Calculated properties

PbCaF₄ (P4/mmm) | r2SCAN | shear modulus: 32 GPa | Young's modulus: 85 GPa
VLaN₃ (P1) | r2SCAN | shear modulus: 69 GPa | Young's modulus: 177 GPa
Y4TeSe3 (P63/mmc) | r2SCAN | shear modulus: 36 GPa | Young's modulus: 93 GPa
Ir₂Rh₇ (P-31m) | r2SCAN | shear modulus: 181 GPa | Young's modulus: 452 GPa
Al₃Mn (P6₃/mmc) | r2SCAN | shear modulus: 66 GPa | Young's modulus: 160 GPa
Cd2GeSiAs4 (I-4) | r2SCAN+rVV10 | shear modulus: 32 GPa | Young's modulus: 84 GPa
rock-salt ZrN (Fm-3m) | r2SCAN | shear modulus: 158 GPa | Young's modulus: 396 GPa [measured: shear modulus 153 GPa (rock salt, average shear modulus), Young's modulus 510 GPa (fcc)]
Zn₂Ti₅C₃ (R-3m) | r2SCAN | shear modulus: 92 GPa | Young's modulus: 228 GPa
MnGa2 (P4/mmm) | r2SCAN | shear modulus: 63 GPa | Young's modulus: 151 GPa
Zr₃InN₂ (P6₃/mmc) | r2SCAN | shear modulus: 103 GPa | Young's modulus: 257 GPa
Zn₃Co (P6₃/mmc) | r2SCAN | shear modulus: 56 GPa | Young's modulus: 146 GPa
Rh₄Co₅ (I4/mmm) | r2SCAN | shear modulus: 100 GPa | Young's modulus: 260 GPa